Computed values

BEEF-vdW run on ScPd2In7 in I4/mmm, No. 139 finished: calculated band gap = 0.00 eV